DFT results

hydroxylated monoclinic HfO2(-111), with 2.3 terminal OH and 2.3 bridging OH per nm², surface O atom (bonded to 2 Hf, and to Ru of the adsorbate; 0.7 Å below the adsorbate-free surface's top heavy atom) beside the adsorbed product of the step O-H* + Ru(EtCp)(dmpd) → O-Ru(EtCp)* + Hdmpd (dmpd = 2,4-dimethylpentadienyl), coverage 0.76 per nm² by r2SCAN+rVV10 (remark: the product may have lower forms) -> length of the shortest oxygen–hafnium bond 1.99 angstrom, longest O–Hf bond 2.10 angstrom, length of the O-Ru bond to the adsorbed species 2.16 angstrom